Computed values

formula  space group  case  method  remark  result
gaseous Co(EtCp)F  -  name: (ethylcyclopentadienyl)fluorocobalt  binary-encounter-Bethe (BEB) theory on Hartree-Fock orbitals with an ωB97M-V threshold  not checked against measurements; its ionization threshold is unsure  total ionisation cross section σ<sub>ion</sub> for 70 eV electrons 18.2 Å²; total ionisation cross section σ<sub>ion</sub> for 100 eV electrons 18.2 Å²; total ionisation cross section σ<sub>ion</sub> for 200 eV electrons 15.3 Å²; total ionisation cross section σ<sub>ion</sub> for 500 eV electrons 9.44 Å²; total ionisation cross section σ<sub>ion</sub> for 1000 eV electrons 5.87 Å²
a-Ga-Zn-O (cation ratio Ga:Zn = 1:5)  -  Zn atom (bonded to 4 O; 3.66 Å from the defect) at an O vacancy (charge 0; the missing O was bonded to 1 Ga and 3 Zn; nearest metals Ga at 1.5 Å, Zn at 1.6 Å, Zn at 2.7 Å, Zn at 2.8 Å and Zn at 3.1 Å)  r2SCAN  such values missed their lab check; a learned potential made the glass  ⁶⁷Zn quadrupole coupling constant (C_Q) 17.4 MHz; η<sub>Q</sub> 0.52
hydroxylated monoclinic HfO<sub>2</sub>(-111) slab carrying 2.3 bridging and 2.3 terminal OH groups per square nanometer  -  band of the W-O stretch of O bonded to three Hf and W (mixed with the symmetric Hf-O stretch of O bonded to three Hf and W; one mode per cell) at the reacting site after the step O-H* + WF6 → O-WF5* + HF, 1.3 nm² cell  r2SCAN+rVV10  other bonds also changed, which the equation doesn't show; the product may have lower forms  average bond length for the stretching mode 1.986 Å; axial component of the bond's Cartesian interatomic force constant 11.3 eV/Å²; fraction of the band's vibrational character from the assigned motion 61 %
4H-SiC  P6<sub>3</sub>mc  F–Ti defect pair (FC–TiSi), 4H polytype, charge +3, on the C site with 4 Si at 1.88 to 1.90 Å and the Si site with 4 C at 1.88 to 1.89 Å  r2SCAN  -  Bader charge of one C atom 3.2 Å from the defect center -2.73 e; Bader charge of one C atom 3.3 Å from the defect center -2.71 e; Bader charge of one Si atom 3.3 Å from the defect center 2.74 e; Bader charge of one Si atom 3.4 Å from the defect center 2.74 e; Bader charge of one C atom 3.6 Å from the defect center -2.73 e; Bader charge of one C atom 3.7 Å from the defect center -2.72 e
gallium arsenide GaAs  -  Se–H defect pair (Se<sub>As</sub>–H<sub>i</sub>), net spin 0 μB at charge +2 and 1 μB at charge +1, in a metastable form at charge +1  HISS + one-dimensional multiphonon theory with HSE06 coupling  one charge is never the lowest (negative U); the pair isn't bound at some charges; from an extrapolated curve; such values missed their lab check badly, and real capture can be far faster  electron capture cross-section σ<sub>n</sub> at 300 K via direct multiphonon emission, defect charge q = +2 before capture 5.3e-14 cm²
cubic Y<sub>2</sub>O<sub>3</sub>  Ia-3  Zn-for-Y substitution (ZnY), on the Y site with 6 O neighbours at a mean 2.28 Å, net spin 1 μB at charge 0 and 0 μB at charge -1  HSE06  the same atoms are lower as another defect; the carrier changes its orbital on the way; such barriers missed their lab check, and real ones can be far lower  ΔE<sub>b</sub> for electron capture, q = 0 (classical, from potential energy curves along the configuration coordinate) 2.25 eV
gas-phase dissociation MnCp(CO)2(NCMe) → Mn(CO)2(NCMe) + Cp  -  NCMe: acetonitrile  PBE0-D3(BJ)//ωB97X-D3(BJ)  not checked against measurements; the double hybrid and the other functionals disagree  dissociation energy at 0 K 3.59 eV
α-AlF<sub>3</sub>(01-12), five-coordinated site  -  ligand transfer F* + Zn(C2H5)2 → C2H5* + ZnF(C2H5), which hands C2H5 to a top Al atom (originally bonded to 5 F), 1.92 nm² cell  RPBE//r2SCAN+rVV10  r2SCAN+rVV10 missed its lab check on barriers; a lower path may exist  activation energy from the adsorbed state 0.65 eV; transition-state energy vs. reactants at infinite separation 1.12 eV; reverse barrier from the adsorbed products 0.05 eV
diamond (C)  -  vacancy–H defect pair (V<sub>C</sub>–H<sub>i</sub>), net spin 1 μB at charge 0 and 2 μB at charge -1  r2SCAN  may be a broken-symmetry spin state; this method missed its lab check  acceptor level (-1/0) above E<sub>v</sub> 1.90 eV; acceptor level (-1/0) below E<sub>c</sub> 2.46 eV
beta-Ga<sub>2</sub>O<sub>3</sub>  -  Zr–vacancy defect pair (ZrGa–VO), on the Ga site with 6 O neighbours at a mean 2.00 Å and the O site with 3 Ga neighbours at a mean 1.87 Å, net spin 1 μB at charge +2 and 0 μB at charge +1, in a metastable form at charge +2  DD-r2SCAN  one charge is never the lowest (negative U); the pair isn't bound at some charges; the host also self-traps holes; such barriers missed their lab check, and real ones can be far lower  ΔE<sub>b</sub> for hole capture, q = +1 (classical, from potential energy curves along the configuration coordinate) 0.20 eV; Marcus barrier for hole capture in charge state +1 0.12 eV
α-Al<sub>2</sub>O<sub>3</sub>  R-3c  Cl–Y defect pair (ClO–YAl), charge +2, spin 1/2, about C1 symmetry, nucleus: Al with 6 O at 1.84 to 1.96 Å, 1.93 Å from the atom with the most spin  HSE06  the isotropic part lacks core polarization  ²⁷Al principal hyperfine constant A<sub>ii</sub> (smallest in magnitude) -12.7 MHz; principal ²⁷Al hyperfine coupling of second-largest magnitude -17.5 MHz; largest-magnitude principal value of the ²⁷Al hyperfine tensor -17.7 MHz
HfZrO4  Pc  Ga on Hf's site next to Si on Hf's site, polar orthorhombic phase, Hf and Zr in alternate (001) planes, charge 0, spin 1/2, about C1 symmetry, nucleus: Zr with 7 O at 2.01 to 2.39 Å, 2.39 Å from the atom with the most spin  HSE06  a lower, rearranged state exists; the isotropic part is numerically unsure by about 3 MHz; the isotropic part lacks core polarization  ⁹¹Zr hyperfine interaction tensor eigenvalue closest to zero 2.84 MHz; ⁹¹Zr principal hyperfine coupling constant of intermediate magnitude 3.76 MHz; largest-magnitude principal value of the ⁹¹Zr hyperfine tensor 3.99 MHz
titanium aluminum nitride TiAlN<sub>2</sub>  I4<sub>1</sub>/amd  Pd-for-Al substitution (PdAl), an ordered alloy  RPBE on r2SCAN geometries  not checked against measurements  solution energy of Pd relative to bulk Pd and bulk Al 4.38 eV
gaseous SiEtF  -  name: ethylfluorosilicon  binary-encounter-Bethe (BEB) theory on G0W0 levels//ωB97X-D3(BJ)  not checked against measurements  electron energy at the peak of the ionisation cross section 75 eV
a-In-Zn-O (cation ratio In:Zn = 1:5)  -  O atom (bonded to 2 In and 2 Zn at 1.93 to 2.29 Å), defect-free, quenched sample 4  HSE06 on r2SCAN geometries  such values missed their lab check; a learned potential made the glass  ¹⁷O C_Q 1.75 MHz
initially clean Rh(100) after adsorption of 3.5 Cl atoms per nm²  -  reaction Cl(g) → Cl(surface), 1.15 nm² cell  rev-vdW-DF2//r2SCAN+rVV10  r2SCAN+rVV10 missed its lab check  integral reaction energy at this coverage, averaged from zero coverage -3.78 eV
atomic O on the Pd(111) surface  -  the most weakly bound atom of an adsorbed layer of 10.1 O atoms/nm² (6 per cell), with the others left on the surface, most stable site  rev-vdW-DF2  -  ν<sub>min</sub>(O) (lowest of 3 modes, fixed host) 403 cm^-1; O vibrational frequency (second highest of three modes, frozen lattice) 406 cm^-1; highest of three vibrational eigenfrequencies with only the O atom free to move 447 cm^-1
third transition state in the aqueous cleavage of the Sn-O bond of Sn(OH)3-OIn(OH)2(H2O) (a cluster model of an oxide of In, Ga, Zn or Sn, such as IGZO or ITO) by HF with H3O⁺  -  3 further explicit waters, etchant at 1 mol/L, its parts already together, a path on which the metal first binds the new group; at this point: Sn-O breaks  ωB97M-V/SMD//B3LYP-D4  -  bond order (Wiberg) of the Sn–O linkage to the departing fragment 0.07; IAO partial charge of the central Sn 2.00 e; IAO charge on the leaving O -0.72 e
bixbyite In<sub>2</sub>O<sub>3</sub>  -  Cd-for-In substitution (CdIn), on the In site with 6 O neighbours at a mean 2.19 Å, net spin 1 μB at charge 0 and 0 μB at charge -1  r2SCAN  such barriers missed their lab check, and real ones can be far lower  ΔE<sub>b</sub> for electron capture, q = 0 (classical, from potential energy curves along the configuration coordinate) 0.13 eV
octafluorocyclobutane adsorbed on bare In0.5Ga0.5As(110)  -  coverage 0.69 per nm², intact  r2SCAN+rVV10  the alloy is an ordered stand-in  surface deformation energy 0.01 eV; adsorbate deformation energy 0.01 eV; interaction energy of the deformed adsorbate and surface -0.46 eV; nonlocal correlation contribution to the adsorption energy (dispersion) -0.31 eV
hydrogen adatom on Si-terminated PtSi(011) (lattice axes b < a < c) bearing 6.3 preadsorbed Cl atoms per square nanometre  -  1.58 nm² cell  rev-vdW-DF2  this method missed its lab check on clean surfaces; the surface itself rearranges  formation energy E<sub>f</sub> with respect to gaseous H<sub>2</sub> -0.04 eV; change in adsorption energy relative to the clean surface (positive = weaker binding) 0.60 eV
amorphous As2Se3  -  reaction As-Se + NH3 → As-NH2 + H-Se of one molecule with one As-Se bond, at one 2.5 Å bond picked as typical, with the attacked As bonded to 3 Se, and the leaving Se to 2 As at an angle of 88° to the bond  PBE0-D3(BJ) on r2SCAN+rVV10 geometries  a learned potential made the glass  theoretical supercell bandgap at the Γ point prior to insertion of the molecule 2.62 eV; theoretical supercell band gap at Γ with the unreacted molecule nearby 2.60 eV
gas-phase abstraction by NH<sub>2</sub> from Ir(N,N'-dimethylacetamidinate)(CO)<sub>2</sub>, giving Ir(CH<sub>3</sub>NC(CH<sub>3</sub>)NCH<sub>2</sub>)(CO)<sub>2</sub> + NH<sub>3</sub>  -  Me-amd: N,N'-dimethylacetamidinate  PBE0-D3(BJ)//ωB97X-D3(BJ)  the same calculation in ωB97M-V missed its lab check on transition metals' reaction enthalpies  enthalpy change of the reaction at 298 K -81.5 kJ mol⁻¹
amorphous oxide with a metal composition of In:Ga:Zn = 1:1:4  -  O atom (bonded to 1 Ga and 3 Zn; 3.67 Å from the defect) at interstitial H (charge -1; as a hydroxyl; nearest metals Zn at 2.3 Å, Zn at 2.5 Å, Zn at 2.5 Å, Zn at 2.6 Å and Zn at 2.9 Å)  r2SCAN  not checked against measurements; a learned potential made the glass; metals trap two of the electrons, and in HSE06 such forms are almost never as stable as charge +1; includes a lasting rearrangement of the glass; without the cell's charged background, about 0.2 eV higher per unit of positive charge; with the core hole its sign may differ  initial-state O 1s core-level binding energy shift relative to the O average in the defect-free film 0.60 eV; initial-state O 1s core-level shift (CLS) from the same atom's binding energy in the pristine structure 0.11 eV
amorphous Ga-Zn oxide (Ga:Zn = 1:1)  -  O atom (bonded to 2 Ga and 1 Zn; 3.80 Å from the defect) at interstitial H (charge -1; as a hydroxyl; nearest metals Zn at 2.4 Å, Zn at 2.4 Å, Zn at 2.5 Å, Zn at 2.6 Å and Ga at 2.7 Å)  r2SCAN  such values missed their lab check; a learned potential made the glass; metals trap two of the electrons; includes a lasting rearrangement of the glass  ¹⁷O C_Q 5.01 MHz; η<sub>Q</sub> 0.85
Ia-3 phase of In<sub>2</sub>O<sub>3</sub> with antimony incorporated at 3.12% of its indium sites (9.5×10²⁰ dopants per cm³)  -  periodic array of neutral dopants, site beside 6 O, at the undoped r2SCAN lattice, site symmetry -3, no spin-orbit coupling  HSE06 on r2SCAN geometries  this method missed its lab check; another form is close in energy, and other methods may prefer it  BM shift (undoped host, RBA, same electron density n) 1.735 eV; optical mass m<sub>opt</sub> of the unperturbed host bands filled to the same electron concentration 0.440 mₑ; unscreened plasma energy E<sub>p</sub> for an equal density of conduction electrons in the frozen band structure of the undoped crystal 2.45 eV
InGaZnO<sub>4</sub> (space group R3m) with 4% Sb substitution on the Zn sublattice (4.9×10²⁰ cm⁻³)  -  crystal with Ga and Zn in separate layers, periodic array of neutral dopants, at the undoped r2SCAN lattice, site symmetry m  r2SCAN  not checked against measurements  ⟨d<sub>NN</sub>⟩ around Sb 2.130 Å; shortest Sb nearest-neighbor distance 2.062 Å; d<sub>max</sub>(Sb–NN) 2.166 Å; displacement of the Sb atom from its ideal lattice site 0.25 Å; avg. NN bond length of the replaced host atom (undoped) 1.987 Å; average linear lattice strain if the cell were allowed to relax 0.232 %
amorphous oxide with a metal composition of In:Ga:Zn = 1:4:1  -  O atom (neighbours Ga at 1.84 Å (which has 4 O), Ga at 1.89 Å (5 O), Ga at 2.22 Å (5 O); 3.43 Å from the defect) at an O vacancy (charge 0; the missing O was bonded to 3 Ga; nearest metals Ga at 1.5 Å, Ga at 1.6 Å, Ga at 2.6 Å, Ga at 3.5 Å and Zn at 3.5 Å), 1 eV broadening, energy scale calibrated to ZnO's measured peak  LAK with a full core hole on r2SCAN geometries  such values missed their lab check; a learned potential made the glass  O K-edge onset energy (σ = 0.25 Mb) 532.05 eV; intensity-weighted mean energy of the O K-edge absorption (528–548 eV) 538.64 eV; energy position of peak 1 of 4 in the O K-edge X-ray absorption near-edge structure 534.1 eV; O K-edge absorption peak energy (2nd of 4 peaks) 535.8 eV; O K-edge absorption peak energy (3rd of 4 peaks) 538.7 eV; energy of the 4th of 4 peaks in the oxygen K-edge X-ray absorption spectrum 546.0 eV
β-Si<sub>3</sub>N<sub>4</sub>(0001) with NH<sub>2</sub> and NH coverages of 6.0 and 6.0 nm⁻²  -  band of the antisymmetric Si-N stretch of NH2 bonded to two Si (one mode per cell) at the reacting site before the step N-MoCl4* + NH3 → N-MoCl3(NH2)* + HCl (earlier: MoCl5 binds at N-H and loses Cl as HCl; one surface proton had also moved), 1.5 nm² cell  rev-vdW-DF2  not checked against measurements; less sure, as it couples to atoms that were held  I<sub>IR</sub> per cell (E ⊥ surface) 0.4 km/mol
surface reaction SiH<sub>3</sub>Cl_ad → SiH<sub>2</sub>Cl_ad + H_ad on Si-terminated Mo<sub>3</sub>Si(110) in the presence of 17.0 coadsorbed O per nm²  -  1.35 nm² cell  RPBE//rev-vdW-DF2  the layer has a lower arrangement that the search missed; the surface itself rearranges; counts from the reactant's rearranged layer; the top may be too high, as its layer is in a higher form than the reactant's; the search may have missed a lower arrangement of the layer; may include a further rebuilding of the surface; only an estimate, as no saddle converged; it binds differently on the clean surface  change in transition-state energy from the clean surface, with both energies relative to the gas 5.63 eV
Ru replacing Sc at the Σ = 3 (112)[1-10] symmetrical tilt grain boundary in Cu3Au-type Al<sub>3</sub>Sc  -  1.22 solute atoms per nm²  r2SCAN  -  shortest Ru–Al interatomic distance 2.56 Å; extra boundary-normal displacement of the grains compared with the clean boundary (positive = expansion) -0.14 Å
amorphous oxide with a metal composition of In:Ga:Zn = 1:2:1  -  O atom (of a hydroxyl; neighbours Ga at 2.09 Å (which has 5 O), In at 2.13 Å (6 O), In at 2.48 Å (5 O); H at 0.964 Å; 0.96 Å from the defect) at interstitial H (charge -1; as a hydroxyl; nearest metals Ga at 2.3 Å, Ga at 2.4 Å, In at 2.5 Å, Ga at 2.6 Å and In at 2.9 Å)  r2SCAN  such values missed their lab check; a learned potential made the glass; metals trap two of the electrons, and in HSE06 such forms are almost never as stable as charge +1; includes a lasting rearrangement of the glass  ¹⁷O C_Q -5.62 MHz; η<sub>Q</sub> 0.76